At the MACE-MPA-0 (machine-learned potential) level, monoclinic ReRbO3Cl in P21/m (remark: doubtful: it relaxed to a cell whose proportions differ from the given one's by over 8%) shows a V/N of 23.3 A^3/atom.
According to PET-MAD-S 1.6 (machine-learned potential), trigonal Bi2Mg7 in P-31m has a V/N of 24.4 A^3/atom.
According to rVV10, HgVS2 in Pmc21 (no spin) has a V/N of 20.4 A^3/atom.
At the DFT (PBEsol) level, In5N3As2 in I4/mmm (at 9 GPa) shows a V/N of 16.0 A^3/atom.